Simulation summary

| Compound | Case | Theory | Remark | Result |
|---|---|---|---|---|
| amorphous Zn2SiO4 | reaction Si-O + NH3 → Si-NH2 + H-O of one molecule with one Si-O bond, at one 1.63 Å bond picked for a low transition state, with the attacked Si bonded to 4 O, and the leaving O to 1 Si and 2 Zn at angles of 112° and 141° to the bond | rev-vdW-DF2 on r²SCAN+rVV10 geometries | not checked against measurements; a learned potential made the glass; other bonds change too; the search is unsure in glasses with a metal; includes a lasting rearrangement of the glass | energy of the pre-reaction complex relative to the gas-phase molecule and the bare glass -0.46 eV |
| single In atom adsorbed at a close-packed step of Nb(110) | - | RPBE | the slab's magnetism may be an artefact | E(step foot) − E(terrace) -0.705 eV |